## Ni at the Σ3 (111)[1-10] symmetric tilt grain boundary in bcc Mo, substituting on the most open Mo site, one solute atom per 0.69 nm²
r2SCAN meta-GGA results
remark: this method missed its lab check
E_seg vs. substitutional solute in bulk Mo (E_seg < 0: segregation favored): -0.62 eV

## titanium at the coincidence-lattice interface between Mo(110) and bcc Ta(110), substituting on the most compressed Mo site, one solute atom per 0.63 nm², matched at 9:8 surface cells, rotated by 19.5°, Ta strained by 1.1% and 1.1%
r2SCAN meta-GGA results
remark: not checked against measurements; an idealized interface, with no sites tried inside the Ta; an atom of the conductor has entered the other material
E_seg vs. substitutional solute in bulk Mo (E_seg < 0: segregation favored): 0.14 eV

## interfacial Si in the Mo(110)/Ti-TiN(111) coincidence interface (Ti-terminated TiN), substituting on the most compressed Mo site, one solute atom per 0.98 nm², matched at 14:13 surface cells, rotated by 0.8°, TiN strained by 0.2% and -2.7%
r2SCAN meta-GGA results
remark: not checked against measurements; an idealized interface, with no sites tried inside the TiN
E_seg vs. substitutional solute in bulk Mo (E_seg < 0: segregation favored): 0.10 eV

## Sn at the Mo/β-Si3N4 coincidence phase boundary, (110) plane of Mo against (0001) plane of β-Si3N4, substituting for Mo 1.2 Å from the interface plane, one solute atom per 1.05 nm², matched at 15:2 surface cells, rotated by 19.5°, Si3N4 strained by 3.6% and 1.5%
r2SCAN meta-GGA results
remark: not checked against measurements; an idealized interface, with no sites tried inside the Si3N4
E_seg vs. substitutional solute in bulk Mo (E_seg < 0: segregation favored): -0.29 eV

## Mn at the coincidence interface of Mo(110) with O-terminated α-quartz SiO2(0001), one solute atom per 1.19 nm², matched at 17:6 surface cells, rotated by 4.7°, SiO2 strained by -0.9% and -4.3%
DFT (PBEsol) results
remark: not checked against measurements; an idealized interface, with no sites tried inside the SiO2; the partner has distorted
E_seg at the most favorable segregation site, relative to a substitutional site in bulk Mo (negative if bound): -0.63 eV

## Zr at the coincidence interface of Mo(110) with Al-terminated α-Al2O3(0001), one solute atom per 0.77 nm², matched at 11:4 surface cells, rotated by 7.1°, Al2O3 strained by 2.4% and -3.9%
r2SCAN meta-GGA results
remark: not checked against measurements; an idealized interface, with no sites tried inside the Al2O3; the cell's two interfaces act on each other across the thin layer
E_seg at the most favorable segregation site, relative to a substitutional site in bulk Mo (negative if bound): -2.16 eV

## interfacial Ta at coincident Mo(110)/Ru(0001), one solute atom per 1.05 nm², matched at 15:16 surface cells, rotated by 24.7°, Ru strained by 3% and 0.9%
RPBE results
remark: not checked against measurements; an idealized interface, with no sites tried inside the Ru
E_seg at the most favorable segregation site, relative to a substitutional site in bulk Mo (negative if bound): -0.10 eV